First-principles data

Crystal & Space group & System & Method & Remark & Surface energy γ [J/m^2] & lab value \\
\hline
Pd (palladium) & - & (1 1 1) slab, 17.9 Å film & MACE-MPA-0 (machine-learned potential) & - & 1.3 & Pd (fcc, Fm-3m): mean surface energy = 2.1 J/m² \\
(1 0 0) Al4Pt4Ba surface & I4/m & 8.7 Å film & HSE06 & doubtful: it includes the strain energy of another functional's geometry & 1.3 & - \\
(1 1 0) NiIr2 surface & I4/mmm & 9.5 Å film & vdW-DF-cx & - & 3.5 & - \\
Rh7Al3 & C2/m & (100) surface, 12.8 Å film & PBEsol & - & 2.3 & - \\